clean aluminum (111) surface, ordered monolayer of the sulfonic acid C18H38O3S (R-SO3H → RSO3* + ½ H2, R = octadecyl), Γ = 4.15 molecules nm⁻², 2/cell by r2SCAN+rVV10 on rev-vdW-DF2 geometries (remark: this kind of calculation missed its lab check; such changes were mostly too negative; a thicker slab binds a little more weakly) -> coating-induced work function change -1.15 eV
clean copper (100) surface, ordered monolayer of the carboxylic acid C8H8O2 (R-COOH → RCOO* + ½ H2, R = benzyl), Γ = 4.51 molecules nm⁻², 2/cell by BEEF-vdW on rev-vdW-DF2 geometries (remark: this kind of calculation missed its lab check; such changes were mostly too negative) -> coating-induced work function change -0.47 eV
pristine (10-10) face of AlN, ordered monolayer of the thiol C10H5F17S (R-SH → RS* + H*, R = 1H,1H,2H,2H-perfluorodecyl, H* on a surface anion), Γ = 2.59 molecules nm⁻², 2/cell by rev-vdW-DF2 (remark: this kind of calculation missed its lab check; such changes were mostly too negative; a packing with broken molecules is lower, so the layer may not last) -> work function change upon coating (vacuum level shift, no band bending) -0.05 eV
bare TiN(100), ordered monolayer of the carboxylic acid C12H25NO2 (R-COOH → RCOO* + ½ H2, R = 11-aminoundecyl), 3.74 molecules per nm², 1 per cell by rev-vdW-DF2 (remark: this kind of calculation missed its lab check; such changes were mostly too negative) -> coating-induced work function change -0.32 eV
clean platinum (111) surface, ordered monolayer of the phosphonic acid C6H2F5O3P (R-PO(OH)2 → RPO3H* + ½ H2, R = pentafluorophenyl), Γ = 3.75 molecules nm⁻², 2/cell by BEEF-vdW on rev-vdW-DF2 geometries (remark: this kind of calculation missed its lab check; such changes were mostly too negative; includes a rearrangement of the surface) -> coating-induced work function change -0.25 eV
unpassivated (010) face of β-Ga2O3, ordered monolayer of the carboxylic acid C7H6O2 (R-COOH → RCOO* + H*, R = phenyl, H* on a surface anion), Γ = 1.46 molecules nm⁻², 1/cell by r2SCAN+rVV10 on rev-vdW-DF2 geometries (remark: this kind of calculation missed its lab check; such changes were mostly too negative) -> work function change upon coating (vacuum level shift, no band bending) -1.49 eV
clean iridium (111) surface, ordered monolayer of the sulfonic acid C4H10O3S (R-SO3H → RSO3* + ½ H2, R = butyl), Γ = 4.49 molecules nm⁻², 2/cell by rev-vdW-DF2 (remark: this kind of calculation missed its lab check; such changes were mostly too negative) -> coating-induced work function change -1.70 eV
bare rutile SnO2(110), ordered monolayer of the carboxylic acid C12H22O2 (R-COOH → RCOO* + H*, R = undec-10-enyl, H* on a surface anion), Γ = 4.66 molecules nm⁻², 2/cell by rev-vdW-DF2 (remark: this kind of calculation missed its lab check; sensitive to the slab's thickness; such changes were mostly too negative; not every molecule is bonded to the surface; protons moved, so the layer isn't quite the equation's product) -> work function change upon coating (vacuum level shift, no band bending) -1.78 eV
bare rutile GeO2(110), ordered monolayer of the amine C6H7N (R-NH2 → RNH2*, R = phenyl), 2.8 molecules per nm², 1 per cell by rev-vdW-DF2 (remark: this kind of calculation missed its lab check; sensitive to the slab's thickness; such changes were mostly too negative) -> work function change upon coating (vacuum level shift, no band bending) -2.31 eV
bare (101)-oriented anatase TiO2 substrate, ordered monolayer of the carboxylic acid C8H8O2 (R-COOH → RCOO* + H*, R = benzyl, H* on a surface anion), Γ = 2.58 molecules nm⁻², 1/cell by r2SCAN+rVV10 on rev-vdW-DF2 geometries (remark: this kind of calculation missed its lab check; such changes were mostly too negative) -> work function change upon coating (vacuum level shift, no band bending) -1.29 eV
pristine (110) face of RuAl, ordered monolayer of the alcohol C8H18O (R-OH → RO* + ½ H2, R = octyl), Γ = 3.19 molecules nm⁻², 2/cell by rev-vdW-DF2 (remark: this kind of calculation missed its lab check; r2SCAN+rVV10's magnetism here may be an artefact; such changes were mostly too negative) -> coating-induced work function change -1.53 eV
bare W(110), ordered monolayer of C6H6O (R-OH → RO* + ½ H2, R = phenyl), 4.04 molecules per nm², 2 per cell by rev-vdW-DF2 (remark: this kind of calculation missed its lab check; such changes were mostly too negative; a ring has leant over, and binds through its carbons) -> coating-induced work function change -1.22 eV